c-boron nitride, nitrogen vacancies, charge +1, no free-carrier scattering, 1e20 defects/cm³ | r2SCAN + T-matrix and Boltzmann transport (remark: this method missed its lab check on dopants that give free carriers; the defect's scattering is probably a little low; a lower structure may have been missed; this charge state may not be the stable one) | lattice thermal conductivity at 200 K: 777 W/(m K) | lattice thermal conductivity at 400 K: 312 W/(m K) | lattice thermal conductivity at 600 K: 249 W/(m K)
gas-phase dissociative electron attachment e⁻ + SnCl(OEt) → Sn(OEt) + Cl⁻ | B2GP-PLYP-D3(BJ)//ωB97X-D3(BJ) (remark: not checked against measurements) | thermochemical threshold energy at 0 K: 0.66 eV
gas-phase reaction SnH3(OH) → SnH2(OH) + H | ωB97M(2)//PBE0-D3(BJ) | bond dissociation enthalpy at 298 K: 312.5 kJ/mol
wurtzite GaN doped with 33.3% La on the cation sites, stress-free, one quasi-random Ga32La16N48 cell, single domain | r2SCAN+rVV10 (remark: not checked against measurements) | piezoelectric constant e33: 1.05 C/m² | piezoelectric constant e31: -1.02 C/m² | piezoelectric constant e15: -0.76 C/m² | piezoelectric constant e31,f of a clamped film: -1.52 C/m²